| Compound | Space group | Case | Theory | Remark | Result | experiment |
|---|---|---|---|---|---|---|
| Mo4S6TeSe | - | two-dimensional crystal | PBE | doubtful | IP 6.0 eV | - |
| Pb | Fm-3m | - | LDA | - | calculated band-gap energy 0.0 eV | band gap = 0 eV (a metal, no gap) |
| NiAuSn8 | C222 | +1% biaxial strain in the (001) plane | r2SCAN | doubtful | total energy per atom referenced to zero strain 2.035 meV/atom | - |
| AuAlSn2 | P-3m1 | - | WC | - | near-Fermi-level density of states (DOS, window half-width ≈ 0.2 eV) 0.397 states/eV per atom; average Fermi velocity 7.327 10⁵ m/s | - |
| cubic CoF3 | Pm-3m, cubic | - | r2SCAN | - | highest spin magnetic moment among all atomic sites 3.277 Bohr magnetons | CoF3 (R-3c): ordered moment = 4.4 μB (for Co, 4.2 K) |
| trigonal Sc2AlN3 | P-3m1, trigonal | - | PBE | - | a-axis length 3.105 Å; unit-cell edge length c 7.554 Å; density 4.184 g/cm3; mean nearest-neighbour (NN) spacing 2.174 Å | - |
| tetragonal Sr2HfZrO6 | P4/mmm, tetragonal | - | HSE06@PBE | - | calculated band-gap energy 5.3 eV | - |
| B2 RuAl | Pm-3m, cubic | - | PBE | - | near-Fermi-level density of states (DOS, window half-width ≈ 0.2 eV) 0.821 states/eV per atom; average Fermi velocity 5.394 10⁵ m/s; free-carrier plasma energy averaged over all directions 7.692 eV; ⟨ρλ⟩ (orientational average) 5.614 10⁻¹⁶ Ω m² | - |
| monoclinic Ti2Si2N4SO | Cm, monoclinic | -1% biaxial strain in the (001) plane | PBE | - | a-axis length 5.283 Å; lattice constant b 9.757 Å; unit-cell edge length c 5.199 Å; density 3.216 g/cm3; mean nearest-neighbour (NN) spacing 1.790 Å; shortest Ti nearest-neighbour distance 1.863 Å | - |
| orthorhombic TaVN2 | Imm2, orthorhombic | -4.5% uniaxial strain along [010] | PBEsol | doubtful | near-Fermi-level density of states (DOS, window half-width ≈ 0.2 eV) 0.140 states/eV per atom | - |
| AlCl3 | C2/m | at 4 GPa | PBE+D3(BJ) | - | directionally averaged hole effective mass (harmonic mean) 1.298 m0 | - |
| orthorhombic Ni3Cu3Al2 | Pmm2, orthorhombic | on the lattice of Ni3Cu3Sn2 | r2SCAN | - | near-Fermi-level density of states (DOS, window half-width ≈ 0.2 eV) 0.546 states/eV per atom | - |
| orthorhombic RuNiCuAl3 | Amm2, orthorhombic | - | AM05 | - | near-Fermi-level density of states (DOS, window half-width ≈ 0.2 eV) 0.408 states/eV per atom | - |
| rhombohedral Mg2GeSiO6 | R3, rhombohedral | - | rigid-ion Morse (force field) | - | G_VRH 88.35 GPa; isotropic Young's modulus in the Voigt–Reuss–Hill (VRH) scheme 230.1 GPa; C11 382.3 GPa; C12 158.6 GPa; C13 88.74 GPa; C33 327.3 GPa | - |
| SnTe2 | I-42d | - | SevenNet-l3i5+D3(BJ) (machine-learned potential) | - | enthalpy of formation -0.1 eV atom⁻¹ | - |
| chalcopyrite MgSiN2 | I-42d | +0.5% uniaxial strain along [001] | MACE-MPA-0+D3(BJ) (machine-learned potential) | - | volume per atom 11 A^3/atom | - |